formula & case & method & remark & geometric thickness (between the outermost planes of atomic centers) [Å] & vertical 2D polarization (up is positive) [pC/m] & electrostatic potential difference (top vacuum minus bottom vacuum) [V] \\
\hline
a CuInP2S6-type monolayer of CuSbP2Se6 & relaxed from a polar start, dipole pointing up & r2SCAN+rVV10 & not checked against measurements; another form is lower than the polar one & 3.56 & 2.35 & 0.265 \\